the [Zn(NH$_2$OH)$_3$(H$_2$O)$_3$]2+ cation in aqueous media (octahedral, singlet, ligand bound by 1 O on N and 2 amine N, protonated at O on N ×2 and amine N; ligand, in any protonation state: hydroxylamine) was studied in B3LYP-D4/C-PCM with 12 explicit outer waters (remark: a structure keeps a stray imaginary mode), where its d$_{av}$(Zn–N_amine) equals 2.146 Å, its mean bond length from Zn to the ligand's O on N equals 2.140 Å, its ⟨r(Zn–OH2)⟩ equals 2.180 Å, its H-bond count with outer waters (solute as donor) equals 8 and its hydrogen-bond number N$_{HB}$ (donor: outer waters, acceptor: solute) equals 4.
La on Al's site next to a vacancy of Al in α-Al2O3 in R-3c (charge -3) was studied in DFT (r2SCAN) (remark: such values missed their lab check), where its initial-state O 1s core-level binding energy shift relative to the pristine crystal for an atom 2.9 Å from the defect center equals -2.50 eV, its initial-state O 1s core-level binding energy shift relative to the pristine crystal for an atom 3.1 Å from the defect center equals -1.72 eV, its initial-state O 1s core-level binding energy shift relative to the pristine crystal for an atom 3.5 Å from the defect center equals -2.39 eV, its initial-state O 1s core-level binding energy shift relative to the pristine crystal for an atom 4.0 Å from the defect center equals -1.34 eV, its initial-state O 1s core-level binding energy shift relative to the pristine crystal for an atom 4.2 Å from the defect center equals -2.13 eV and its initial-state O 1s core-level binding energy shift relative to the pristine crystal for an atom 4.4 Å from the defect center equals -2.13 eV.
Within RPBE//r²SCAN+rVV10, the reaction Cl* + SiH3* → SiH3Cl (ligand's removal by a reducing agent's fragment; following SiH3Cl → SiH3* + Cl*; the grafted Si is bonded to one Al of the surface) on bare Al(111) (1.10 nm² cell) (remark: not checked against measurements; its electronic state is in doubt) is found to have a backward barrier from the adsorbed products of 0.87 eV.
Within r²SCAN ΔSCF on r²SCAN+rVV10 geometries, a C atom (in C10H26HfN3; bonded to 3 H and C; one of 5 alike) of the adsorbed product of the step O-Hf(NEt2)3* → O-Hf(NHEt)(NEt2)2* + CH2=CH2 (earlier: Hf(NEt2)4 binds at O-H and loses NEt2 as HNEt2) on α-cristobalite SiO2(101) with 4.9 single silanols per nm² (coverage 0.61 per nm²) (remark: not checked against measurements; the product may have lower forms) is found to have a core-level C 1s binding-energy shift (relative to C bonded to 3 H and C in gaseous Hf(NEt2)4) of -0.08 eV.
Within rev-vdW-DF2//r²SCAN+rVV10, a neutral As atom on N's site in clean (11-20) surface of AlN (1.07 nm² cell) (remark: r2SCAN+rVV10 missed its lab check) is found to have a segregation energy to the outermost atomic layer referenced to the fifth, negative if favourable of -4.33 eV, a segregation energy from the fifth atomic layer to the second atomic layer (negative if favourable) of -0.71 eV, a third-layer segregation energy relative to the fifth layer, negative if favourable of -0.40 eV and a segregation energy from the fifth atomic layer to the fourth atomic layer (negative if favourable) of -0.06 eV.
Within DFT (r2SCAN), a Co-for-Ge substitution in α-quartz GeO$_2$ in P3$_1$21 is found to have a number of unpaired electrons (q = +4) of 1, a number of unpaired electrons (q = +3) of 0.0, a number of unpaired electrons (q = +1) of 4, a number of unpaired electrons (q = 0) of 5, a number of unpaired electrons (q = -1) of 4 and a number of unpaired electrons (q = -2) of 3.
Within DD-RSH-CAM, Au at an interstitial site in 1T-HfS$_2$ (remark: a lower state may be missing; a charge may not be stable; this method missed its lab check on levels) is found to have a zero-phonon line (ZPL) for electron capture at q = +2 of 1.58 eV, a d$_{FC}$ (electron capture, initial charge state +2) of 0.40 eV, a ⟨ħω⟩ (e⁻ capture, initial q = +2) of 31 meV, a classical activation energy for non-radiative electron capture by a centre of charge +2 of 0.86 eV, a peak emission energy E$_{em}$ for electron capture at charge +2 (if radiative) of 1.18 eV and a spectral width of the emission at room temperature (e⁻ capture, initial q = +2) of 0.36 eV.
Within r²SCAN on HSE06 geometries, a Pt-for-Ga substitution in zinc-blende GaP (charge -2, spin 1/2, about Cs symmetry, nucleus: P with 1 Pt at 2.32 Å and 3 Ga at 2.33 to 2.34 Å, 2.32 Å from the atom with the most spin) is found to have a Voronoi atomic spin population ρ of 0.199 electrons.
An In atom (neighbours O at 2.12, 2.13, 2.14, 2.18 and 2.22 Å; nearest metal Ga at 3.15 Å; 2.54 Å from the defect) at interstitial H (charge +1; as a hydroxyl; nearest metals In at 2.5 Å, Zn at 2.5 Å, In at 2.6 Å, In at 2.8 Å and In at 3.0 Å) in amorphous phase of In-Ga-Zn-O with 4:1:1 cation stoichiometry was studied in HSE06 ΔSCF on r²SCAN geometries (remark: not checked against measurements; a learned potential made the glass; without the cell's charged background, about 0.2 eV higher per unit of positive charge), where its In 3d core-level binding energy shift relative to the In average in the defect-free film equals 0.79 eV.
Within PBEsol on HSE06 geometries, a Mg-for-Si substitution complexed with a B-for-Si substitution in 4H-SiC (4H polytype, charge 0, spin 3/2, on the quasi-cubic site of Si and the quasi-cubic site of Si, about C1 symmetry, nucleus: Si with 4 C at 1.88 to 1.90 Å, 1.88 Å from the atom with the most spin) (remark: the ground state is unsure) is found to have a Voronoi atomic spin population ρ of 0.014 electrons.
An N atom (in C8H24N4Ta; bonded to 2 C and Ta; one of 4 alike) of the adsorbed product of the step O-H* + Ta(NMe2)5 → O-Ta(NMe2)4* + HNMe2 on hydroxylated (010) surface of β-Ga$_2$O$_3$ with OH densities of 5.8 nm⁻² (terminal) and 5.8 nm⁻² (bridging) (coverage 0.73 per nm²) was studied in PBEsol ΔSCF on r²SCAN+rVV10 geometries (remark: not checked against measurements; the product may have lower forms), where its core-level N 1s binding-energy shift relative to N bonded to 2 C and Ta in gaseous Ta(NMe2)5, a mean over 5 such atoms equals -0.72 eV.
The etch step F(g) → F (on the site's neighbour Si), with the surface's Si-Si parted (the first reaction of F• near the Si-Si back bond of (*Ge)(*Si)(*SiF)SiF; Ge in place of one of the site's Si neighbours) on Si(100)-2×1 with the dangling bond of every dimer atom saturated by one F (1.18 nm² cell) was studied in r²SCAN+rVV10, where its change in the slab's outward dipole per simulation cell from the unreacted surface to the products before desorption equals -0.14 e Å.